Simulation summary

formula, system, method, remark, result
*Mo(NH)F5 → *MoF5 + *NH on β-Mo2N(001) (Mo/N-terminated), -, r²SCAN+rVV10//rev-vdW-DF2, the same calculation in rev-vdW-DF2 missed its lab check; may include the slab's own magnetism, activation energy from the adsorbed reactant 0.29 eV
gaseous TaFCl3, name: trichlorofluorotantalum, binary-encounter-Bethe (BEB) theory on Hartree-Fock orbitals with an ωB97M-V threshold, not checked against measurements; Hartree-Fock's electronic state may differ from DFT's, maximum total ionisation cross section by electron impact 13.4 Å²; incident electron energy at maximum ionization cross section 78 eV
α-cristobalite SiO2(101) slab with single (Q3) silanols at a coverage of 4.9 nm⁻², "C atom (in C6H17HfN2Se; bonded to 3 H and N; one of 2 alike) of the adsorbed product of the step O-Hf(NEtMe)3* + H2Se → O-Hf(NEtMe)2(SeH)* + HNEtMe (earlier: Hf(NEtMe)4 binds at O-H and loses NEtMe as HNEtMe), areal coverage of 0.61 per square nanometer", HSE06 ΔSCF on r²SCAN+rVV10 geometries, not checked against measurements; the product may have lower forms, C 1s core-level shift relative to C bonded to 3 H and one N in gas-phase Hf(NEtMe)4 -0.15 eV
"indium zinc oxide (amorphous, 1 In per 5 Zn)", "Zn atom (neighbours O at 1.92, 1.95 and 1.96 Å; H at 1.72 Å; nearest metal Zn at 2.84 Å; 1.72 Å from the defect) at interstitial H (charge 0; as H on metal; nearest metals Zn at 1.7 Å, Zn at 1.7 Å, Zn at 2.5 Å, Zn at 2.9 Å and Zn at 3.0 Å)", HSE06 on r²SCAN geometries, a learned potential made the glass; the structure isn't a minimum in HSE06; this form is never the stable one in HSE06, s-projected atomic spin population (PAW sphere) -0.007 electrons; p-orbital spin population in the atom's PAW sphere 0.013 electrons; d-orbital spin population in the atom's PAW sphere 0.044 electrons
low-density non-crystalline InGaZnO4 (mass density 5.24 g/cm³), "O atom (bonded to 1 In and 2 Ga; 3.45 Å from the defect) at an O vacancy (charge +2; the missing O was bonded to 2 Ga and 1 Zn; nearest metals Zn at 2.3 Å, Ga at 2.5 Å, Ga at 2.7 Å, In at 3.3 Å and Ga at 3.8 Å)", HSE06 on r²SCAN geometries, such values missed their lab check; a learned potential made the glass; includes a lasting rearrangement of the glass, ¹⁷O quadrupole coupling C_Q (eQV_zz/h) 2.90 MHz
the reaction Ru(acac)3(g) + 4 SiH2I2(g) → RuSi(s) + SiI4(g) + 3 CH3CHO(g) + 2 CH3CCH(g) + 2 SiI2(g) + 3 CO(g) + 9/2 H2(g), acac: acetylacetonate, optB88-vdW//rev-vdW-DF2, "this method missed its lab check, putting depositions too far uphill", "reaction energy (electronic) 9.81 eV; Δ_rG at 200 °C, p_i = 1 bar for every gas 1.23 eV; Δ_rG at 300 °C, p_i = 1 bar for every gas -0.35 eV; Δ_rG at 400 °C, p_i = 1 bar for every gas -1.93 eV"
Ru(0001) (clean) vs. a-SiO2 (4.1 OH nm⁻²), "initial uptake of tricarbonyl(trimethylenemethane)ruthenium after the inhibitor benzotriazole (100 Pa; a full layer wherever it stays), precursor pressure of 10 Pa", transition-state theory on optB88-vdW//r²SCAN+rVV10 (no better than guessing on published processes), "r2SCAN+rVV10 missed its lab check on sticking probabilities; first steps on ideal surfaces, not a film's selectivity; one patch of a glass that a learned potential made; the reference surface relaxed to a lower form; the slab has a lower form; this approach missed its lab check on selectivity; uptake on Ru(0001) is rough; uptake on SiO2 is rough", log10(R_Ru(0001)/R_SiO2) for uptake at 150 °C 4.6; log10(R_Ru(0001)/R_SiO2) for uptake at 250 °C 7.6; log10(R_Ru(0001)/R_SiO2) for uptake at 350 °C 7.2
"atomic N adsorbed on hydroxylated rutile SnO2(110), with 4.7 terminal OH and 4.7 bridging OH per nm²", surface concentration 0.78E14 cm-2, r²SCAN+rVV10, "not checked against measurements; the gap nearly closes, so it's sensitive to the cell and method; a lower structure may have been missed; depends on the slab's thickness; at best metastable, as a reacted form is lower in r2SCAN+rVV10; a bond of the surface opens", "adsorption energy (negative if bound) -0.95 eV; adsorption energy E_ads, with ½ E(N2) as the adsorbate reference 3.84 eV"
N_Se point defect in suspended monolayer 1T-HfSe2, -, HSE06, -, equilibrium charge state at midgap -1 e; most positive thermodynamically stable charge 0.00 e; minimum stable defect charge q_min -1 e
the gas-phase reaction Si(CH3)2(N(CH3)2)2 + SiH(NH2)3 → SiH(CH3)2(N(CH3)2) + Si(NH2)3(N(CH3)2), second reactant: a molecular model of a hydride on nitride; surface modeled: silicon nitride, ωB97X-D3(BJ), -, activation entropy ΔS‡ at 298 K and 1 bar for the singlet pathway from isolated reactants -219.9 J/(mol K); zero-point energy correction to the activation enthalpy from separated reactants (singlet pathway) 13.3 kJ mol⁻¹
"In(NMe2)3 adsorbed on hydroxylated wurtzite ZnO(10-10), with 3.0 terminal OH, 3.0 bridging OH and 3.0 H2O per nm²", "coverage 0.75 × 10¹⁴ cm⁻², molecular state", r²SCAN+rVV10, "at best metastable, as a reacted form is lower in r2SCAN+rVV10; a bond of the surface opens", "shortest interfacial In-O bond, adsorbate In to substrate O 2.15 angstrom; smallest H-acceptor separation among surface-donated O-H···N hydrogen bonds 1.71 angstrom; largest change in d(In–N) from the free to the adsorbed molecule 0.086 angstrom; largest change in d(C–N) from the free to the adsorbed molecule 0.011 angstrom"
breakdown of CF2C(O)CC(CF3)O already adsorbed on rhodium (211) into CC(CF3)O* and CF2CO*, -, rev-vdW-DF2, this method missed its lab check, activation energy from the adsorbed reactant 0.94 eV